Within r2SCAN+rVV10, a (10-12) slab of Rh3SbTe2 (P6_3/mmc, #194) is found to have an E_vac − E_F of 4.8 eV.